{"compound": "dicopper tin trisulfide", "space_group": "Imm2, no. 44", "system": "(010) slab, 5.7 Å thick film", "method": "DFT-LDA", "conduction band minimum below the vacuum level [eV]": 4.93}